DFT results

formula & space group & system & theory & remark & result \\
\hline
Cl-substituted a-HfO2 that started with 6.7 OH per nm², with 1.7 Cl per nm² replacing OH & - & recoil ejection of Hf from the surface, outward kick perpendicular to the surface on the Hf atom (6 Hf-O plus 1 Hf-Cl surface bonds, 3.57 Å below the top atom), 1.19 nm² supercell at 0 K & r2SCAN & not checked against measurements; a learned potential made the glass & frozen-atom removal energy (to take neutral Hf far away with every atom frozen) 24.89 eV \\
acidic hydrolysis of Si(SiH3)3–Cl (a cluster model for Si after halogen-based etching) at its Si–Cl bond by H3O⁺ in water & - & no explicit water beyond the model, etchant concentration 1 mol·L⁻¹, direct mechanism, no adduct formed & r2SCAN-D4/SMD//B3LYP-D4 & this method missed its lab check; with so few waters the separated reactants lie too high, so the etchant seems too reactive & Gibbs energy of the reactant complex relative to the separated reactants (25 °C) 29.7 kJ/mol; Gibbs energy of the transition state relative to the separated reactants (Si-O forms, Si-Cl breaks and H transfer, 25 °C) 184.7 kJ/mol; Gibbs energy of the product complex relative to the separated reactants (25 °C) 72.0 kJ/mol \\
AlSb (F-43m) with Ge on 3.12% of the Sb sites (5.4×10²⁰ cm⁻³) & - & periodic array of neutral dopants, at the undoped r2SCAN+rVV10 lattice & r2SCAN & the same calculation in HSE06 missed its lab check & change from spin-orbit coupling in the optical effective mass (undoped host with as many holes in rigid bands) 23 % \\
P substituting for Al at the coincidence θ-CuAl2–TaN interface (Al-terminated CuAl2(001), Ta-terminated WC-type TaN(0001)) & - & solute coverage 1 atom per 1.08 nm², 3:15 coincidence cell, 15° rotation, TaN strained 0.1% and -3.7% & PBEsol & the same calculation in r2SCAN missed its lab check; an idealized interface, with no sites tried inside the TaN; may depend strongly on the coverage; the conductor would break within itself first; the fracture surfaces are metastable & Rice-Wang change in the work of separation per solute atom (negative if embrittling) (solute on the CuAl2 fracture surface) -0.81 eV \\
4H-SiC & P63mc & C on Si's site next to vanadium (V, which isn't a vacancy) on Si's site, in its lowest form at each charge & HSE06 & not checked against measurements & transition level above the valence band top at a hydrostatic volume change of -1.5% (0/-1) 2.106 eV; transition level above the valence band top at a hydrostatic volume change of +1.5% (0/-1) 1.997 eV; transition level above the valence band top at -2% biaxial strain in the (001) plane (0/-1) 2.115 eV; transition level above the valence band top at +2% biaxial strain in the (001) plane (0/-1) 1.818 eV; transition level above the valence band top at -1% strain under uniaxial stress along [100] in the most favourable orientation (0/-1) 2.013 eV; transition level above the valence band top at +1% strain under uniaxial stress along [100] in the most favourable orientation (0/-1) 1.992 eV \\
Mg3CdTe4 (magnesium cadmium telluride) & P-43m & Y on the Cd site, chemically ordered alloy & DD-RSH-CAM & a lower state may be missing; a charge may not be stable; this method missed its lab check on levels & zero phonon line (hole capture at charge 0) 3.13 eV; relaxation energy (hole capture at charge 0) 0.69 eV; mean phonon energy (hole capture at charge 0) 20 meV; lower bound on the Huang Rhys factor (hole capture at charge 0) 34.9; classical barrier to nonradiative capture (hole capture at charge 0) 2.14 eV; emission peak if radiative (hole capture at charge 0) 2.43 eV \\
non-crystalline GeSe2 & - & one H2O molecule & r2SCAN+rVV10 & not checked against measurements; a learned potential made the glass; in some cells a lower path may be missing, or the top is approximate, as no saddle converged, or one of the path's saddles is unconfirmed, so the barrier may be too low & barrier to permeation (highest point of the easiest path through the glass, relative to the free gas, median over 5 cells) 0.04 eV; barrier to permeation with zero-point energy (highest point of the easiest path through the glass, relative to the free gas, median over 5 cells) 0.09 eV; barrier to diffusion (highest point of the easiest path through the glass, relative to the lowest site, median over 5 cells) 0.60 eV; barrier to diffusion with zero-point energy (highest point of the easiest path through the glass, relative to the lowest site, median over 5 cells) 0.57 eV \\
wurtzite Zn0.67Mg0.33O with S on 4.17% of the anion sites & - & stress-free, one quasi-random Zn32Mg16O46S2 cell, uniform polarization reversal through the layered hexagonal structure & HSE06 on r2SCAN+rVV10 geometries & - & calculated band gap (at the transition state) 2.9 eV \\
gas-phase reaction between Zr(N(CH3)2)4 and AlH3 that forms ZrH(N(CH3)2)3 and AlH2(N(CH3)2) & - & - & collision-limit rate theory on PW6B95-D3(BJ)//ωB97X-D3(BJ) & not checked against measurements; no saddle was found, and the real rate may be far lower; the pair may be trapped as a complex & log10 of an upper bound on the rate constant in cm³ molecule⁻¹ s⁻¹ (100 °C, high-pressure limit) -9.4; log10 of an upper bound on the rate constant in cm³ molecule⁻¹ s⁻¹ (200 °C, high-pressure limit) -9.3; log10 of an upper bound on the rate constant in cm³ molecule⁻¹ s⁻¹ (300 °C, high-pressure limit) -9.3; log10 of an upper bound on the rate constant in cm³ molecule⁻¹ s⁻¹ (400 °C, high-pressure limit) -9.3 \\
alpha-Al2O3 & R-3c & Mg on Al's site next to Zr on Al's site, charge +1, spin 1/2, about C1 symmetry, nucleus: O with 3 Al at 1.84 to 2.02 Å and 1 Mg at 2.37 Å, with the most spin & HSE06 & - & isotropic ¹⁷O hyperfine coupling a -50.3 MHz; axial ¹⁷O hyperfine coupling b (A∥ = a + 2b) -96.6 MHz; quadrupole coupling eQVzz/h of ¹⁷O -10.3 MHz; field-gradient asymmetry η 0.31; net spin on the atom (in its Voronoi cell) 0.609 electrons; net s spin on the atom (in its PAW sphere) 0.011 electrons \\
ZrO2/SiO2 on Si(001) & - & O atom (bonded to 2 Si at 1.64 to 1.67 Å with an angle of 141°; 3.4 Å from the defect's centre; 1.0 Å into the amorphous SiO2 from the Si/SiO2 interface at the channel's upper face) at a Si dangling bond (backed by three Si) (charge 0; spin moment 1 μB; 0.6 Å into the Si from the Si/SiO2 interface at the channel's upper face) in a stack & HSE06 ΔSCF & atoms' shifts narrowly missed their lab check; one small model of the interface; the mean of any spin-split line & core-level O 1s binding-energy shift (relative to the same atom without the defect) -0.01 eV \\
m-zirconium dioxide & - & Pd on the Zr site, charge -3, spin 1/2, about C1 symmetry, nucleus: Zr with 7 O at 2.06 to 2.32 Å, 2.93 Å from the atom with the most spin & HSE06 & hardly checked against measurements for such a metal; the isotropic part is numerically unsure by about 3 MHz; the isotropic part lacks core polarization & isotropic ⁹¹Zr hyperfine coupling a 2.44 MHz \\
a Ge dangling bond (backed by three Ge) near the interface of SiO2 on Ge(001) & - & 0.7 Å into the Ge from interface 1, total charge 0, reaction: Ge• + NH3 → Ge-NH2 + H & RPBE + transition-state theory with a kT/h prefactor & one path at one site in one model; the released atom ends up bonded, not free; the bonds that change differ from those named; the end differs between HSE06 and r2SCAN; not checked against measurements & log10 of the zero-point-corrected reverse rate per second (at 125 °C) 1.8; log10 of the zero-point-corrected reverse rate per second (at 400 °C) 6.6 \\
elementary step CHCNH2* → CHCNH* + H* on the Al/Cu-terminated θ-CuAl2(101) surface & - & - & r2SCAN+rVV10//rev-vdW-DF2 & not checked against measurements & reaction energy (each species adsorbed separately) -0.04 eV \\
Ru(0001) (clean) & - & band of the up-and-down vibration of H bonded to three Ru (mixed with the in-plane vibration of H bonded to three Ru; 3 modes per cell) at the reacting site before the step SiH2* → SiH* + H* (earlier: SiH4 dissociates at its bond to H, then the fragment gives H to the face), computational cell 1.0 nm² in area & r2SCAN+rVV10 & such values missed their lab check in r2SCAN+rVV10; one H had left the Si atom beforehand, which the equation doesn't show & harmonic wavenumber (intensity-weighted mean) 1300 cm-1; harmonic wavenumber with D in place of H 922 cm-1 \\
Rh(cyclo[CCHCHCHCH]) adsorbed on Al/Rh-terminated RhAl(110) precovered with 3.0 Cl per nm² & - & slab area 1.01 × 10⁻¹⁴ cm² per cell & RPBE//rev-vdW-DF2 & the same calculation in rev-vdW-DF2 missed its lab check on clean surfaces; it binds differently on the clean surface & change in adsorption energy from the clean surface (positive if weaker) 0.05 eV \\